DFT results

## LiGaSi2O6 [C222]
r²SCAN results
heat of formation: -2.70 eV/atom

## WOCl4 (tungsten(VI) oxytetrachloride) [I4, No. 79]
r²SCAN+D4 results
heat of formation: -1.43 eV/atom
observed: formation enthalpy = -671 kJ/mol (298 K)

## ThSnAs2 [P4/mmm]
GGA-PBE results
heat of formation: -0.68 eV/atom

## FeAlO2 [R-3m]
r²SCAN+U results
heat of formation: -2.29 eV/atom